Computed values

Compound  Space group  Case  Method  Result
Ti2HfCN2  No. 164  bismuth replacing hafnium (BiHf), 1 in 4  GGA-PBEsol  cell length a 3.130 angstrom; cell parameter along the c axis 7.547 angstrom; mean distance between the dopant and its 6 nearest neighbours 2.334 angstrom; atomic volume change ΔΩ/Ω0 3.905 %
RuPtNi2Si4  Pm  -  r²SCAN  cell length a 5.405 angstrom; b lattice parameter 3.179 angstrom; cell parameter along the c axis 6.129 angstrom; mass density 8.291 g/cm³; mean nearest-neighbor separation 2.342 angstrom; mean Ru–neighbor distance (10 nearest neighbors) 2.599 angstrom